- In2BAlN4 [No. 82], -1% biaxial strain parallel to (001): PET-MAD-S 1.6 (machine-learned potential) energy relative to the unstrained cell 1.772 meV/atom, mean in-plane stress, positive in tension -2.593 GPa
- BaSrTi2O6 [No. 123], ε_[110] = -2.4%, uniaxial: PBEsol energy relative to the unstrained cell 6.818 meV/atom, uniaxial stress, positive in tension -7.416 GPa
- Y2TaAsO8 [No. 8], -1% biaxial strain parallel to (100): PET-OMAD-S (machine-learned potential) energy relative to the unstrained cell 2.218 meV/atom, mean in-plane stress, positive in tension -2.984 GPa
- CuAu-I ordered InGaAs2 [P-4m2], +1.5% biaxial strain in the (001) plane, other dimensions held: PBE+D3(BJ) energy relative to the unstrained cell 4.650 meV/atom, mean in-plane stress, positive in tension 1.845 GPa
- Pb6S3SeTe2 [No. 10], +3% biaxial strain parallel to (001): PET-OMat-S (machine-learned potential) energy relative to the unstrained cell 9.497 meV/atom, mean in-plane stress, positive in tension 1.653 GPa
- WSSe [P-6m2], -2.4% biaxial strain in the (0001) plane, other dimensions held: PET-MAD-S 1.6+D3(BJ) (machine-learned potential) energy relative to the unstrained cell 19.17 meV/atom, mean in-plane stress, positive in tension -6.914 GPa
- cristobalite-type BPO4, ε_[100] = +0.5%, uniaxial: PBE energy relative to the unstrained cell -0.010 meV/atom, uniaxial stress, positive in tension 0.580 GPa
- wurtzite CdO, -1% biaxial strain parallel to (11-20): PET-OMat-S (machine-learned potential) energy relative to the unstrained cell 0.926 meV/atom, mean in-plane stress, positive in tension -0.824 GPa
- BaPbSn2O6 [No. 38], -1% biaxial strain parallel to (001): PBEsol energy relative to the unstrained cell 2.628 meV/atom, mean in-plane stress, positive in tension -3.103 GPa
- PbSiCl6 [No. 149], under +0.75% shear between [11-20] and [0001]: MACE-MPA-0+D3(BJ) (machine-learned potential) energy relative to the unstrained cell 0.004 meV/atom, shear stress 0.006 GPa
- HfZr5N6 [No. 12], (100)-plane biaxial strain: +2%, cell clamped out of plane: PET-OMAD-S (machine-learned potential) energy relative to the unstrained cell 15.80 meV/atom, mean in-plane stress, positive in tension 10.35 GPa
- Na6SiWO8 [P2], +0.5% biaxial strain in the (100) plane: PBEsol energy relative to the unstrained cell 0.242 meV/atom, mean in-plane stress, positive in tension 0.663 GPa
- LaLuO3 [No. 12], ε_[010] = -1.5%, uniaxial: MACE-MPA-0 (machine-learned potential) energy relative to the unstrained cell 0.940 meV/atom, uniaxial stress, positive in tension -1.326 GPa
- h-BN [P63/mmc], +3% uniaxial strain along [1-100], other dimensions held: rev-vdW-DF2 energy relative to the unstrained cell 20.84 meV/atom, uniaxial stress, positive in tension 24.63 GPa
- Ru2Rh [Cmcm], -2.4% uniaxial strain along [100], other dimensions held: PET-OMat-S (machine-learned potential) energy relative to the unstrained cell 12.97 meV/atom, uniaxial stress, positive in tension -13.15 GPa
- InAl3AsBi3 [No. 8], -1.2% biaxial strain parallel to (001): r2SCAN energy relative to the unstrained cell 2.367 meV/atom, mean in-plane stress, positive in tension -1.036 GPa
- Sn2GeSi5 [No. 160], +1% biaxial strain parallel to (100): PET-OMat-S (machine-learned potential) energy relative to the unstrained cell 2.100 meV/atom, mean in-plane stress, positive in tension 1.371 GPa
- SnGeO2 [No. 129], +1.5% biaxial strain parallel to (001): LDA energy relative to the unstrained cell 4.704 meV/atom, mean in-plane stress, positive in tension 3.276 GPa
- TiWO5 [No. 31], -2.4% biaxial strain parallel to (001): r2SCAN energy relative to the unstrained cell 15.38 meV/atom, mean in-plane stress, positive in tension -7.826 GPa
- Ba2ZrTiO6 [No. 25], -2% biaxial strain parallel to (001): rigid-ion Morse (force field) (remark: doubtful) energy relative to the unstrained cell 12.92 meV/atom, mean in-plane stress, positive in tension -7.812 GPa
- CoNiSi4 [No. 12], -1.5% biaxial strain parallel to (010): PET-OMAD-S (machine-learned potential) energy relative to the unstrained cell 5.894 meV/atom, mean in-plane stress, positive in tension -5.006 GPa
- cubic diamond (C), (111)-plane biaxial strain: +1%, cell clamped out of plane: r²SCAN+D3(BJ) energy relative to the unstrained cell 4.097 meV/atom, mean in-plane stress, positive in tension 12.47 GPa
- rock-salt LaSb [Fm-3m], -2% biaxial strain in the (001) plane: PET-OMat-S (machine-learned potential) energy relative to the unstrained cell 12.39 meV/atom, mean in-plane stress, positive in tension -3.006 GPa
- NaLiAl2O4 [Pc], +2% biaxial strain in the (100) plane: PBE energy relative to the unstrained cell 1.998 meV/atom, mean in-plane stress, positive in tension 1.381 GPa